{"compound": "Cd₃SSe₂", "space_group": "No. 157", "system": "As atom occupying a Se lattice site (As_{Se}) (site 2 of 2), 1 in every 12 substituted", "method": "DFT-r2SCAN", "calculated widest gap near the Fermi level [eV]": 1.098, "calculated gap between filled and empty levels [eV]": 0.000}
{"compound": "In8As7Sb", "space_group": "P-4m2", "system": "neutral Sb-on-As antisite (site 3 of 3), 32-atom cell", "method": "DFT-HSE06", "calculated widest gap near the Fermi level [eV]": 0.254, "calculated gap between filled and empty levels [eV]": 0.254}
{"compound": "Sr₃SeF₃", "space_group": "No. 148", "method": "GW (G₀W₀@PBEsol)", "calculated widest gap near the Fermi level [eV]": 2.155, "calculated gap between filled and empty levels [eV]": 1.777}
{"compound": "ordered Ba₀.₂₅Sr₀.₅Ca₀.₂₅Se", "space_group": "No. 10", "system": "Sb atom occupying a Se lattice site (Sb_{Se}) (next to 2 Ba, 1 Ca and 3 Sr), 1 in every 16 substituted", "method": "DD-RSH-CAM", "remark": "doubtful: the run may have ended in a false, metastable or unconverged electronic or spin state", "calculated widest gap near the Fermi level [eV]": 1.830, "calculated gap between filled and empty levels [eV]": 0.000}
{"compound": "ordered Ga₀.₃₇₅Al₀.₆₂₅P₀.₁₂₅As₀.₈₇₅", "space_group": "No. 6", "method": "DFT-HSE06", "calculated widest gap near the Fermi level [eV]": 2.011, "calculated gap between filled and empty levels [eV]": 2.011}
{"compound": "TiVO₄", "space_group": "No. 2", "system": "S atom occupying an O lattice site (S_{O}) (site 3 of 4), 1 in every 24 substituted", "method": "HISS", "remark": "doubtful", "calculated widest gap near the Fermi level [eV]": 3.431}
{"compound": "2H-carborundum", "system": "Pd atom occupying a Si lattice site (Pd_{Si}), 1 in every 24 substituted", "method": "DFT-HSE06", "calculated widest gap near the Fermi level [eV]": 1.173, "calculated gap between filled and empty levels [eV]": 1.145, "net spin moment of the cell [μB]": 2, "largest spin moment on one atom [μB]": 0.442, "experimental value": "undoped SiC (2H, P63mc): band gap 3.2 eV"}
{"compound": "MgNiO₂", "space_group": "No. 47", "system": "Cu atom occupying a Ni lattice site (Cu_{Ni}), 1 in every 8 substituted", "method": "revPBE0", "remark": "doubtful", "calculated widest gap near the Fermi level [eV]": 3.303, "calculated gap between filled and empty levels [eV]": 3.303}
{"compound": "Hg2Ge2P3As", "space_group": "C2", "system": "Se substituting for P (site 2 of 2), 1 in 12", "method": "DFT-HSE06", "calculated widest gap near the Fermi level [eV]": 0.311, "calculated gap between filled and empty levels [eV]": 0.000}
{"compound": "ordered GaP₀.₅As₀.₅", "space_group": "No. 26", "system": "neutral Ga vacancy defect (Vac_{Ga}) (site 3 of 4), 32-atom simulation cell", "method": "DFT-r2SCAN", "calculated widest gap near the Fermi level [eV]": 1.189, "calculated gap between filled and empty levels [eV]": 0.000, "experimental value": "undoped GaP0.5As0.5 (alloy, F-43m): band gap 2.05 eV"}
{"compound": "Pb₃CdSnS₅", "space_group": "No. 8", "system": "neutral H interstitial (Hᵢ), 30-atom simulation cell", "method": "WC", "calculated widest gap near the Fermi level [eV]": 0.418, "calculated gap between filled and empty levels [eV]": 0.000}
{"compound": "BaPd₂S₄", "space_group": "No. 11", "system": "Se atom occupying a S lattice site (Se_{S}) (next to 1 S), 1 in every 32 substituted", "method": "rMS-RPBEl", "calculated widest gap near the Fermi level [eV]": 1.189, "calculated gap between filled and empty levels [eV]": 1.189}
{"compound": "Ga₂AlSb₃", "space_group": "No. 36", "system": "P atom occupying a Sb lattice site (P_{Sb}) (next to 2 Al and 2 Ga), 1 in every 24 substituted", "method": "DFT-HSE06", "calculated widest gap near the Fermi level [eV]": 0.974, "calculated gap between filled and empty levels [eV]": 0.974}
{"compound": "H₂Cu₃O₂F₄", "space_group": "No. 14", "system": "S atom occupying an O lattice site (S_{O}), 1 in every 8 substituted", "method": "r2SCAN+rVV10", "remark": "not the ground state", "calculated widest gap near the Fermi level [eV]": 1.030, "calculated gap between filled and empty levels [eV]": 1.030}
{"compound": "Mg₂ZnWO₆", "space_group": "No. 146", "system": "Ga atom occupying a Mg lattice site (Ga_{Mg}) (site 2 of 2), 1 in every 8 substituted", "method": "DD-r2SCANH", "calculated widest gap near the Fermi level [eV]": 3.904, "calculated gap between filled and empty levels [eV]": 0.939, "net spin moment of the cell [μB]": 1, "largest spin moment on one atom [μB]": 0.174}
{"compound": "MgCd₂SeTe₂", "space_group": "No. 1", "method": "DFT-PBEsol", "calculated widest gap near the Fermi level [eV]": 0.977, "calculated gap between filled and empty levels [eV]": 0.977}